DFT results

HSE06 on r²SCAN+rVV10 geometries run on unsupported 6-cation-layer ZrO₂ (100) slab cleaved from the antipolar Pbca phase, indexed on a 10.1 × 5.3 × 5.1 Å cell, with 1 × (3 O replaced by 2 N) on each face per 27 Å² cell (remark: not checked against measurements; the k-mesh can miss a band edge) finished: electron affinity (from the bulk band edge, mean of both faces) = 1.25 eV
r²SCAN+rVV10 run on freestanding (011)-oriented HfO₂ thin film 8 cation layers thick, cut from the ferroelectric orthorhombic Pca2_1 phase, polar axis c, with 3 HF taken up on each face per 37 Å² cell (remark: not checked against measurements; sensitive to the arrangement of H; the k-mesh can miss a band edge) finished: electron affinity (from the bulk band edge, polarization's positive face) = 1.80 eV, electron affinity (from the bulk band edge, polarization's negative face) = 3.56 eV
one-shot HSE06 on r²SCAN+rVV10 orbitals and geometries run on a free-standing (100) film of 3 cation layers cut from θ (C2/m) Al2O3, indexed on a 11.8 × 2.9 × 5.6 Å cell, bare (remark: not checked against measurements; the k-mesh can miss a band edge) finished: electron affinity (from the bulk band edge, face with the higher vacuum level) = 3.93 eV, electron affinity (from the bulk band edge, face with the lower vacuum level) = 1.29 eV
one-shot HSE06 on r²SCAN+rVV10 orbitals and geometries run on freestanding (111)-oriented Hf₀.₅Zr₀.₅O₂ thin film 5 cation layers thick, cut from the ferroelectric orthorhombic Pca2_1 phase, polar axis c, Hf and Zr in alternate planes, with 4 × (O replaced by 2 F) on each face per 45 Å² cell (remark: not checked against measurements; the k-mesh can miss a band edge) finished: electron affinity (from the bulk band edge, polarization's positive face) = 3.63 eV, electron affinity (from the bulk band edge, polarization's negative face) = 4.32 eV
one-shot HSE06 on r²SCAN+rVV10 orbitals and geometries run on a free-standing (111) film of 5 cation layers cut from cubic (fluorite, Fm-3m) CeO2, with 3 H2O taken up on each face per 51 Å² cell (remark: not checked against measurements; sensitive to the arrangement of H; one-shot gaps come out too wide in this compound; the k-mesh can miss a band edge) finished: electron affinity (from the bulk band edge, face with the higher vacuum level) = 2.72 eV, electron affinity (from the bulk band edge, face with the lower vacuum level) = 2.30 eV
one-shot HSE06 on r²SCAN+rVV10 orbitals and geometries run on freestanding (101)-oriented rutile SnO₂ (P42/mnm) film 6 cation layers thick, at -2% biaxial strain, bare (remark: not checked against measurements; a one-shot gap may be too wide; the k-mesh can miss a band edge) finished: electron affinity (mean of both faces) = 5.85 eV, calculated band gap (counting any surface states) = 2.66 eV
one-shot HSE06 on r²SCAN+rVV10 orbitals and geometries run on a free-standing (110) film of 4 cation layers cut from rutile (P42/mnm) TiO2, 2×1 cell, with 1 NH3 taken up on each face per 38 Å² cell (remark: not checked against measurements; sensitive to the arrangement of H; one-shot gaps come out too wide in this compound; the k-mesh can miss a band edge) finished: electron affinity (from the bulk band edge, mean of both faces) = 2.46 eV
one-shot HSE06 on r²SCAN+rVV10 orbitals and geometries run on a free-standing (-201) film of 6 cation layers cut from β (C2/m) Ga2O3, indexed on a 12.2 × 3.0 × 5.8 Å cell, 2×1 cell, with 1 NH3 taken up on each face per 45 Å² cell (remark: not checked against measurements; sensitive to the arrangement of H; the k-mesh can miss a band edge) finished: electron affinity (from the bulk band edge, face with the higher vacuum level) = 2.14 eV, electron affinity (from the bulk band edge, face with the lower vacuum level) = 2.09 eV
one-shot HSE06 on r²SCAN+rVV10 orbitals and geometries run on 5-cation-layer free-standing (001) slab of α-PbO₂-structured GeO₂ (Pbcn), indexed on a 4.3 × 5.3 × 4.8 Å cell, bare (remark: not checked against measurements; the k-mesh can miss a band edge) finished: electron affinity (from the bulk band edge, mean of both faces) = 5.96 eV